amorphous In-Ga-Zn-O (In:Ga:Zn = 1:3:6), O atom (bonded to 1 In, 1 Ga and 1 Zn; 3.95 Å from the defect) at an O vacancy (charge 0; the missing O was bonded to 1 Ga and 2 Zn; nearest metals Zn at 1.6 Å, Ga at 1.6 Å, Zn at 2.2 Å, Zn at 2.6 Å and Ga at 3.3 Å)
functional: r2SCAN
remark: such values missed their lab check; a learned potential made the glass
quadrupole coupling C_Q of ¹⁷O: 5.31 MHz
field-gradient asymmetry η: 0.45

alpha-quartz SiO2 in P3221, Al on Si's site next to B on Si's site, charge -1, spin 1/2, about C1 symmetry, nucleus: B with 4 O at 1.43 to 1.53 Å, part of the defect, 1.53 Å from the atom with the most spin
functional: HSE06
remark: HSE06, which gave the structure, may spread the hole too far; in a test radical the isotropic part was over 25% off the all-electron value
isotropic ¹¹B hyperfine coupling a: -16.4 MHz
axial ¹¹B hyperfine coupling b (A∥ = a + 2b): 3.24 MHz

reaction Al(CH3)2* + CuCl* → Al(CH3)2Cl* + Cu* on Cu(111)
functional: rev-vdW-DF2
remark: this method puts whole depositions too far uphill
reaction energy (each species adsorbed separately): -0.18 eV

polar orthorhombic (Pca21) HfO$_{2}$ with Ce on 6.25% of the cation sites, (111) film at -2% biaxial strain, one quasi-random Hf30Ce2O64 cell
functional: PBEsol
remark: not checked against measurements
lattice constant a: 5.196 Å
lattice constant b: 5.015 Å
lattice constant c: 5.047 Å